Compound; Case; Functional; Remark; Reaction energy (from the separated reactants to the separated products) [eV]; Reaction energy (from the separated reactants to the adsorbed products, before desorption) [eV]; Desorption energy of both gaseous products [eV]
a-SiO2 (4.1 Si-CH3/nm²); etch step (*O)3Si(CH3) + HF(g) + H2O(g) → (*O)3SiF + CH4(g) + H2O(g) (HF replacing CH3, with H2O as the proton's relay), at the silicon atom originally bound to oxygen at 1.61, 1.64 and 1.66 Å and to carbon at 1.84 Å, with the 1.84 Å bond being cleaved, 1.45 nm² slab model; rev-vdW-DF2//r2SCAN+rVV10; "not checked against measurements; may include the release of crowding strain; one patch of a glass that a learned potential made; one site of one small amorphous model"; -1.55; -2.01; 0.46